Within hybrid DFT (HSE06), BeCd3Te4 (I-42m) is found to have an energy of formation of -0.55 eV/atom.

Within DFT (PBEsol), neutral Sb_Al (site 3 of 3) in Al3In2As3Sb2 (Imm2) (50-atom simulation cell, with respect to the elemental phases) is found to have a defect formation energy of 1.90 eV.

A (110) slab of Zn4AuPt3 (P4/mmm) (8.1 Å slab) was studied in DFT (r2SCAN), where its calculated band gap equals 0.00 eV.

Within SOGGA, AlSb (Cmcm) is found to have a density of states within about 0.4 eV of the Fermi level of 0.310 states/eV per atom.

Within MACE-MPA-0 (machine-learned potential), alpha-Ga2O3 (R-3c) is found to have an energy of formation of -1.99 eV/atom. In experiments on Ga2O3 (C2/m), the formation enthalpy is -1080 kJ/mol (298 K).

AgRuSrP (P4/nmm) was studied in mBEEF (remark: doubtful: it includes the strain energy of another functional's geometry), where its energy of formation equals -0.68 eV/atom.

Neutral V_Al (site 1 of 2) in Al3Sc2N5 (Imm2) (calculated in a cell of 50 atoms) was studied in DFT (r2SCAN), where its net spin moment of the cell equals 3 μB and its largest spin moment on one atom equals 0.583 μB.

A (001) slab of Pb2SO4F2 (C2/c) (4.1 Å slab) was studied in hybrid DFT (HSE06), where its mean distance to the nearest neighbour equals 1.821 Å, its distance between the film's outermost nuclei equals 2.166 Å and its shortest distance between two atoms equals 1.469 Å.